{"compound": "amorphous-phase InGaZnO4", "system": "Zn atom (bonded to 3 O at 1.87 to 1.91 Å), no defects, quench #4", "method": "r²SCAN", "remark": "such values missed their lab check; a learned potential made the glass", "nuclear quadrupole coupling constant C_Q of ⁶⁷Zn [MHz]": 53.4, "EFG tensor asymmetry": 0.22}
{"compound": "amorphous In-Ga-Zn oxide (In:Ga:Zn = 3:1:1)", "system": "Zn atom (bonded to 4 O at 1.91 to 2.02 Å), defect-free, quenched sample 2", "method": "HSE06 on r²SCAN geometries", "remark": "such values missed their lab check; a learned potential made the glass; the sign means little, as η is near 1", "nuclear quadrupole coupling constant C_Q of ⁶⁷Zn [MHz]": -14.6}
{"compound": "amorphous oxide with a metal composition of In:Ga:Zn = 1:1:2", "system": "Zn atom (bonded to 5 O at 1.93 to 2.49 Å), no defects, quench #5", "method": "r²SCAN", "remark": "such values missed their lab check; a learned potential made the glass", "nuclear quadrupole coupling constant C_Q of ⁶⁷Zn [MHz]": 19.6, "EFG tensor asymmetry": 0.76}
{"compound": "amorphous oxide with a metal composition of In:Ga:Zn = 1:1:4", "system": "Zn atom (bonded to 4 O; 3.88 Å from the defect) at an O vacancy (charge +2; the missing O was bonded to 2 In and 2 Zn; nearest metals Zn at 2.4 Å, In at 2.4 Å, In at 2.4 Å, Zn at 2.9 Å and Zn at 3.4 Å)", "method": "LAK on r²SCAN geometries", "remark": "such values missed their lab check; a learned potential made the glass; the sign means little, as η is near 1", "nuclear quadrupole coupling constant C_Q of ⁶⁷Zn [MHz]": -17.2}
{"compound": "indium zinc oxide (amorphous, 1 In per 3 Zn)", "system": "Zn atom (bonded to 4 O; 2.60 Å from the defect) at interstitial H (charge +1; as a hydroxyl; nearest metals Zn at 2.5 Å, In at 2.6 Å, Zn at 2.6 Å, Zn at 2.6 Å and Zn at 2.6 Å)", "method": "HSE06 on r²SCAN geometries", "remark": "such values missed their lab check; a learned potential made the glass", "nuclear quadrupole coupling constant C_Q of ⁶⁷Zn [MHz]": 24.3}
{"compound": "amorphous oxide with a metal composition of In:Ga:Zn = 4:2:3", "system": "Zn atom (bonded to 4 O at 1.89 to 2.07 Å), no defects, quench #2", "method": "r²SCAN with semicore states", "remark": "such values missed their lab check; a learned potential made the glass", "nuclear quadrupole coupling constant C_Q of ⁶⁷Zn [MHz]": 25.7}
{"compound": "amorphous oxide with a metal composition of In:Ga:Zn = 1:3:2", "system": "Zn atom (bonded to 4 O; 3.93 Å from the defect) at interstitial H (charge -1; as H on metal; nearest metals Zn at 1.7 Å, Zn at 1.7 Å, Ga at 2.8 Å, Ga at 3.0 Å and Ga at 3.4 Å)", "method": "LAK on r²SCAN geometries", "remark": "such values missed their lab check; a learned potential made the glass; usually not the lowest form at this charge", "nuclear quadrupole coupling constant C_Q of ⁶⁷Zn [MHz]": 16.8}